DFT results

gas-phase reaction Hf(NMe2)(OMe)3 → Hf(NMe2)(OMe)2 + OMe | ωB97M(2)//PBE0-D3(BJ) (remark: not checked against measurements) | bond dissociation enthalpy at 298 K: 485.4 kJ/mol
the gas-phase reaction MoF5(NHMe) → MoF5 + NHMe | CCSD(T)//PBE0-D3(BJ) (remark: not checked against measurements) | bond dissociation enthalpy at 298 K: 226.9 kJ/mol